orthorhombic Al3InNSb3 (space group Pmm2) was studied in SOGGA11, where its lowest zone-center optical phonon frequency (negative if imaginary) equals -26.78 cm⁻¹.